Simulation summary

C15 ZrMo2 (Fd-3m), Mn dopant on a Mo site, 1 of 16 replaced by PET-OMat-S (machine-learned potential) => ΔE_sub 0.05 eV
Mg2SnCdSe4 (P4/mmm) by PBE => DOS near EF (about ±0.4 eV) 0.108 states/eV per atom
TiO2 (C2), Al dopant on a Ti site (site 4 of 4), 25% Al doping by PBEsol => calculated largest eigenvalue gap in the neighborhood of the Fermi level 3.208 eV, calculated HOMO-LUMO gap 0.137 eV; vs measured: undoped TiO2 (anatase, I41/amd): band gap 3.2 eV (bulk)
ZrTaC2 (R-3m), B dopant on a C site, 1 of 14 replaced by PBEsol => ΔE_sub 0.51 eV
α-LiAlO2 (R-3m), (11-20) face, 4.2 Å thick film by PBE => surface formation energy 2.10 J/m²
ordered Zn0.75Cd0.25Te (P-43m) by LDA => calculated energy band gap 0.79 eV
LiAg2 (P2/m) by PBEsol => volume 15.8 Å3/atom
face-centered cubic Tc, (001) face, 15.5 Å thick film by MACE-MPA-0 (machine-learned potential) => surface formation energy 2.59 J/m²
ordered Ta0.5Nb1.5VC3 (C2/m), (100) face, 4.6 Å thick film by vdW-DF-C09 => work function Φ 4.21 eV
B2NP (P3m1), (11-20) face, 7.2 Å thick film by revPBE => ionization energy 4.73 eV
MgZn7O8 (P3m1) by HSE06 => calculated largest eigenvalue gap in the neighborhood of the Fermi level 2.654 eV, calculated HOMO-LUMO gap 2.654 eV
thortveitite-type Cd2As2O7 (C2/m), (110) surface, 5.6 Å film by PBE0@PBE => calculated energy band gap 4.46 eV